DFT results

[r2SCAN+D3(BJ)] tetragonal Ca2FeO3Cl [P4/nmm]: magnetic moment per atom = 0.68 μ_B/atom
[LDA] orthorhombic Co2BC3 [Fmmm] (remark: doubtful): magnetic moment per atom = 0.00 μ_B/atom
[PBEsol] orthorhombic Mn3Pt4Ni4 [Immm], (001)-plane biaxial strain: -1.5% (remark: not the ground state; doubtful: the cells may be in different spin or electronic states, so their differences needn't come from the stated change): magnetic moment per atom = 0.85 μ_B/atom
[r²SCAN] rhombohedral MgVN2 [R-3m], ferromagnetic (0001) sheets with alternating magnetization: magnetic moment per atom = 0.00 μ_B/atom